Task: estimate the RPBE ΔSCF on r2SCAN+rVV10 geometries result for a surface Ta atom (bonded to H and 10 Ta; level with the adsorbate-free surface's top heavy atom; one of 2 alike) beside the adsorbed product of the step NH2* → NH* + H* (earlier: NH2 is adsorbed alone) on adsorbate-free Ta(110) (coverage 0.81 per nm²) (remark: the product may have lower forms).
Answer: core-level Ta 4f7/2 binding energy (from the Fermi level, calibrated to one measured line) 21.91 eV and core-level Ta 4f7/2 binding-energy shift (relative to the substrate's own line) 0.34 eV

Task: estimate the RPBE ΔSCF on r2SCAN+rVV10 geometries result for a surface Ta atom (bonded to 5 N, and to C of the adsorbate; 2.6 Å below the adsorbate-free surface's top heavy atom) beside reacted CF2 (split into C (on N and Ta) and 2 × F (on Ta)) on uncovered, distorted (100) face of TaN in its cubic phase (coverage 0.65 per nm²) (remark: its lab check passed, but had no case like this; the thin slab distorts; the surface is metastable, as it has a lower form; the slab is probably too thin, so it may be 0.4 eV off; its calibration, in a metal, may not carry over; other products may be lower).
Answer: core-level Ta 4f7/2 binding energy (from the Fermi level, calibrated to one measured line) 23.30 eV